When transition state 2 for aqueous-phase rupture of the Hf–O bond by HF plus H3O⁺ in a Hf(OH)F2-OHf(OH)3 cluster representing HfO2 (3 further explicit waters, etchant at 1 mol/L, its parts already together, a path on which the metal first binds the new group; at this point: 2 H transfers) is calculated with B3LYP-D4/C-PCM, the Hf-O distance (bond to the leaving group) is 2.091 Å and the magnitude of the imaginary frequency is 527 cm-1. When the HfO2 cluster model Hf(OH)3-OHf(OH)3 in the intermediate state of its Hf–O bond-breaking reaction with HF in water (2 further explicit waters, etchant at 1 mol/L, a path on which the metal first binds the new group; at this point: with the bond whole and a new group other than water on the metal) is calculated with B3LYP-D4/C-PCM, the Hf-O distance (bond to the leaving group) is 2.154 Å, the Hf-F distance (new bond) is 2.006 Å and the angle between the new bond and the bond to the leaving group is 158 degrees. When the homogeneous gas-phase protolytic reaction between Hf(CH3O)2(OH)2 and H2O producing Hf(CH3O)(OH)3 and CH3OH is calculated with ωB97X-D3(BJ), the Hf-O distance (reacting bond in the first reactant) is 1.93 Å, the Hf-O Mayer bond order (reacting bond in the first reactant) is 0.99, the Hirshfeld charge on the Hf in the first reactant is 0.88 e, the H-O distance (reacting bond in the second reactant) is 0.96 Å and the H-O Mayer bond order (reacting bond in the second reactant) is 1.00. We ran B3LYP-D4/C-PCM on the third transition state (TS3) on the pathway in which HF2⁻ attacks HfF3-OHf(OH)3 (a cluster representing HfO2) in water and cleaves its Hf–O bond (3 further explicit waters, etchant at 1 mol/L, a path on which the metal first binds the new group; at this point: Hf-O breaks) and found that its Hf-O distance (bond to the leaving group) is 2.805 Å and its magnitude of the imaginary frequency is 102 cm-1. When the gas-phase ligand exchange HfH2(CH3O)2 + BH3 → HfH3(CH3O) + BH2OCH3 is calculated with ωB97X-D3(BJ), the Hf-O distance (reacting bond in the first reactant) is 1.91 Å, the Hf-O Mayer bond order (reacting bond in the first reactant) is 1.07, the Hirshfeld charge on the Hf in the first reactant is 0.74 e, the B-H distance (reacting bond in the second reactant) is 1.20 Å, the B-H Mayer bond order (reacting bond in the second reactant) is 0.98 and the Hirshfeld charge on the B in the second reactant is 0.18 e. When the gas-phase reaction HfCpCl3 + HOSiH2OSiH2OH → Hf(OSiH2OSiH2OH)CpCl2 + HCl (second reactant: a molecular model of a pair of neighbouring silanols; surface modeled: silica) is calculated with ωB97X-D3(BJ) (remark: the new group bends back onto the metal, which a surface may not allow), the Hf-O distance (new bond in the first product) is 1.97 Å, the Hf-O Mayer bond order (new bond in the first product) is 0.94 and the Hirshfeld charge on the Hf in the first product is 0.62 e. When the first transition state in the aqueous cleavage of the Hf-O bond of Hf(OH)3-OHf(OH)3 (a cluster model of HfO2) by H3PO4 (6 further explicit waters, etchant at 1 mol/L, a path on which the metal first binds the new group; at this point: Hf-O forms) is calculated with B3LYP-D4/C-PCM, the Hf-O distance (bond to the leaving group) is 2.178 Å, the magnitude of the imaginary frequency is 100 cm-1, the Hf-O distance (forming bond) is 2.794 Å and the angle between the forming bond and the bond to the leaving group is 78 degrees. We ran B3LYP-D4/C-PCM on the second intermediate in the aqueous cleavage of the Hf-O bond of Hf(OH)3-OY(OH)2(H2O) (a cluster model of doped or mixed HfO2) by H3PO4 (3 further explicit waters, etchant at 1 mol/L, a path on which the metal first binds the new group; at this point: with the bond whole and a new group other than water on the metal) and found that its Hf-O distance (bond to the leaving group) is 2.391 Å.